formula & space group & theory & elastic shear modulus [GPa] & Young's modulus (Y) [GPa] & transverse contraction ratio & ρ [g/cm³] & B [GPa] & universal anisotropic index \\
\hline
orthorhombic Al2 Cu1 Pd6 & Fmmm & r2SCAN meta-GGA & 59.9 & 161 & 0.34 & 9.89 & 172 & 0.95 \\
cubic Cs2 I6 Pd1 & Fm-3m & r²SCAN+rVV10 & 7.7 & 19.7 & 0.28 & 5.23 & 15.1 & 0.70 \\
Ti6MoCo5 & Immm & r2SCAN meta-GGA & 86.9 & 221 & 0.27 & 6.86 & 160 & 0.05 \\
tetragonal Al4 Au3 In1 Sr2 & P-4m2 & r2SCAN meta-GGA & 33.2 & 87.0 & 0.31 & 7.51 & 76.0 & 0.34 \\